We ran HSE06 on the vacancy-Ca pair (V$_{\mathrm{O}}$–Ca$_{\mathrm{Zr}}$) in monoclinic O$_{2}$Zr (charge -1, spin 1/2, on the O site with 3 Zr at a mean 2.09 Å, about C1 symmetry, nucleus: Ca with 6 O at 2.19 to 2.36 Å, part of the defect, 4.06 Å from the atom with the most spin) and found that its quadrupole coupling constant e²qQ/h of ⁴³Ca is -4.81 MHz, its η$_{Q}$ is 0.46, its net unpaired spin inside the atomic Voronoi polyhedron is 0.108 electrons, its spin-up minus spin-down s occupation in the atom's PAW sphere is 0.007 electrons, its l = 1 component of the spin population in the atom's PAW sphere is 0.003 electrons and its d-orbital spin population in the atom's PAW sphere is 0.015 electrons.